First-principles data

PBE0@PBE predicts that the (0001) surface of alpha-Ga2O3 (R-3c) (4.5 Å film) has a computed band gap of 4.88 eV. When bulk Ga2O3 (α, corundum, R-3c) is measured, the band gap is 5.1 eV.
DFT (PBEsol) gives v_Sn^0 (site 3 of 4) in Sn2GeSi5 (Cm, monoclinic) (48 atoms/cell) a mean outward shift of the defect site's first shell of neighbours of -0.733 Å and a largest shift of a host atom of 0.861 Å.